Calculations on NbPtGe [Pnma] with r²SCAN+SOC yield a DOS within ~0.4 eV of E_F of 0.557 states/eV per atom. With PBEsol, we obtain for Sc2SbTe [P4/mmm] a bulk elastic modulus of 72 GPa.